First-principles data

formula, system, method, remark, ⁷¹Ga C_Q [MHz]
InGaZnO4 with an amorphous structure, "Ga atom (bonded to 4 O; 3.72 Å from the defect) at an O vacancy holding one H (charge +1; as H on metal; the missing O was bonded to 2 Ga and 2 Zn; nearest metals Zn at 1.7 Å, Ga at 1.7 Å, Ga at 2.3 Å, Zn at 2.6 Å and Zn at 3.6 Å)", HSE06 on r2SCAN geometries, such values missed their lab check; a learned potential made the glass, -24.7